Computed values

## triclinic gold aluminum gallium telluride (Au4AlGa3Te8) (P1)
vdW-DF-cx results
calculated lowest direct bandgap: 1.163 eV